Calculated properties

[HSE06] cubic Y₂O₃ (Ia3̄, no. 206), Y-site Bi, charge -3, spin 1/2, on the Y site with 6 O at a mean 2.28 Å, about C1 symmetry, nucleus: Y with 6 O at 2.13 to 2.48 Å, 3.28 Å from the atom with the most spin (remark: this charge is never the stable one; the isotropic part lacks core polarization): A_iso(⁸⁹Y) = -14.8 MHz, Y-89 axial HFCC b (A∥ = a_iso + 2b) = -2.18 MHz
[DD-PBE0 on HSE06 geometries] polar orthorhombic HfO₂ (Pca2₁, no. 29), Y–Zr defect pair (Y_Hf–Zr_Hf), charge +1, spin 1, about C1 symmetry, nucleus: Y with 7 O at 2.14 to 2.42 Å, part of the defect, 4.63 Å from the atom with the most spin (remark: the electron may be partly the host's own; the isotropic part lacks core polarization): A_iso(⁸⁹Y) = -1.05 MHz, Y-89 axial HFCC b (A∥ = a_iso + 2b) = -0.65 MHz
[DD-PBE0 on HSE06 geometries] HfZrO4 (Pc), C on O's site next to Y on Zr's site, polar orthorhombic phase, Hf and Zr in alternate (001) planes, charge +2, spin 1/2, on the O site with 2 Hf and 2 Zr at a mean 2.19 Å, about C1 symmetry, nucleus: Y with 7 O at 2.11 to 2.82 Å, part of the defect, 3.3 Å from the atom with the most spin (remark: the isotropic part lacks core polarization): A_iso(⁸⁹Y) = 0.41 MHz, Y-89 axial HFCC b (A∥ = a_iso + 2b) = -0.06 MHz
[PBEsol on HSE06 geometries] w-AlN, Li–Y defect pair (Li_Al–Y_Al), charge -1, spin 1/2, about Cs symmetry, nucleus: Y with 5 N at 2.15 to 2.70 Å, part of the defect, 2.16 Å from the atom with the most spin (remark: the isotropic part lacks core polarization): A_iso(⁸⁹Y) = -0.26 MHz, Y-89 axial HFCC b (A∥ = a_iso + 2b) = -5.06 MHz
[HSE06] m-ZrO₂, N–Y defect pair (N_O–Y_Zr), charge +1, spin 1/2, on the O site with 3 Zr at a mean 2.09 Å, about C1 symmetry, nucleus: Y with 6 O at 2.17 to 2.32 Å and 1 N at 3.02 Å, part of the defect, 3.02 Å from the atom with the most spin (remark: the isotropic part lacks core polarization): A_iso(⁸⁹Y) = 0.09 MHz, Y-89 axial HFCC b (A∥ = a_iso + 2b) = -0.09 MHz
[PBEsol on HSE06 geometries] HfSiO₄ (I4₁/amd, no. 141), Y–H defect pair (Y_Hf–Hᵢ), charge +1, spin 1/2, about C1 symmetry, nucleus: Y with 8 O at 2.14 to 2.63 Å and 1 H at 2.62 Å, part of the defect, 2.63 Å from the atom with the most spin (remark: the isotropic part lacks core polarization): A_iso(⁸⁹Y) = 1.68 MHz, Y-89 axial HFCC b (A∥ = a_iso + 2b) = -0.83 MHz
[DD-PBE0 on HSE06 geometries] anatase TiO₂ (I4₁/amd, no. 141), N–Y defect pair (N_O–Y_Ti), charge -1, spin 1/2, about C2v symmetry, nucleus: Y with 5 O at 2.12 to 2.24 Å and 1 N at 2.34 Å, part of the defect, 2.34 Å from the atom with the most spin (remark: this charge is never the stable one; the isotropic part lacks core polarization): A_iso(⁸⁹Y) = 2.49 MHz, Y-89 axial HFCC b (A∥ = a_iso + 2b) = -0.75 MHz